a near-interface Si DB (three Si back bonds) with extra F in HfSiO4/Si(001) (0.7 Å into the Si from interface 1, the upper (001) face of Si against HfSiO4) was studied in r²SCAN (remark: one site in one model; shallow levels aren't counted; a lower structure may be missing), where its Fermi-level-independent charge state within the band gap of Si equals 0.00 e.
an N dangling bond (back-bonded to two Si atoms) with added Cl near the Si4O5N2/Si(001) interface (4.5 Å into the amorphous Si4O5N2 from interface 2) was studied in HSE06 (remark: one site in one model; shallow levels aren't counted; a lower structure may be missing), where its Fermi-level-independent charge state within the band gap of Si equals 0.00 e.